DFT results

| Compound | Space group | System | Method | Lattice thermal conductivity [W/(m K)] | Isotopically pure lattice thermal conductivity [W/(m K)] | Lattice thermal conductivity in 100 nm grains [W/(m K)] | Lattice thermal diffusivity [mm²/s] | Isochoric heat capacity [MJ/(m³ K)] | Heat capacity weighted anharmonic linewidth percent of frequency |
|---|---|---|---|---|---|---|---|---|---|
| Be3Mn4Si3O12S | P-43n | at 600 K | r2SCAN+U | 6.1 | 6.1 | 3.7 | 2.1 | 2.91 | 2.5 |
| monoclinic ZnSr2SbP | P2_1/m | 300 K | r2SCAN+rVV10 | 2.2 | 2.2 | 1.6 | 1.7 | 1.33 | 1.5 |